Calculated properties

At the PBEsol level, LaYPdZn in Amm2 (remark: without LO-TO splitting) shows a top optical phonon of 164 cm⁻¹. At the MACE-MPA-0 (machine-learned potential) level, Ni3YZn2 in P6/mmm shows a shear modulus (Hill average) of 57.01 GPa, a Young's modulus (Hill average) of 145.1 GPa, an elastic constant C11 of 168.0 GPa, an elastic constant C12 of 54.19 GPa, an elastic constant C13 of 77.65 GPa and an elastic constant C33 of 219.0 GPa.